AlCu₂Sc (Fm3̄m, cubic) | r2SCAN+rVV10 | formation energy per atom: -0.43 eV per atom
CsCl-type FeSi (110) surface, non-spin-polarized | DFT-r2SCAN | work function: 4.97 eV
SnRhDy (P6̄2m, hexagonal) | DFT-r2SCAN (remark: 4f moments left out) | magnetic moment per atom: 0.00 μB per atom
SiC: 4H-SiC with 2 C and 1 O added, and 1 Si removed, structure badfee | Our DFT code (PBEsol) | energy referenced to the starting point: -2.59 eV
PdPb₂F₆ (C2/m, monoclinic), Tl at the Pb position | r2SCAN, against HSE06's band edges | donor ionization energy: 2.46 eV | dopant's acceptor transition level relative to the VBM: 1.22 eV | deepest defect transition level, from the nearer of the VBM and CBM: 1.22 eV
WSe₂:Nb ([Nb] = 10^20.7 cm⁻³, growth temperature 900 °C, anion share 0.65) | VASP (PBEsol) (remark: an upper limit) | log10 of the compensating charge density in e/cm³: 12
Si₅Ge₃-on-GaAs stack (GaAs strain −1.2%, cation-first sequence) | DFT-PBEsol | magnitude of the barrier strain: 1.23 %
La₄C₂Cl₅ (Immm, orthorhombic) | r2SCAN+rVV10 | ρ_calc: 4.66 g/cm3 | E_compound − E_competing phases: -34 meV/atom | cohesive energy: 5.57 eV per atom | electronic DOS g(E_F): 0.19 per eV per atom
ScMg2 (P63/mmc) | DFT-r2SCAN | ρ_calc: 2.18 g/cm3 | cohesive energy: 2.44 eV per atom | electronic DOS g(E_F): 1.014 per eV per atom
GaScTe₃ (0001) surface (P6₃/mcm, hexagonal) | DFT-r2SCAN | surface formation energy: 0.01 J m⁻²
Nb₃YN₆ (Cm, monoclinic) | DFT-r2SCAN | magnetic moment per atom: 0.00 μB per atom
PbPt₄P (P4/nmm, tetragonal) | DFT-r2SCAN | ρ_calc: 16.22 g/cm3 | cohesive energy: 5.12 eV per atom | electronic DOS g(E_F): 0.428 per eV per atom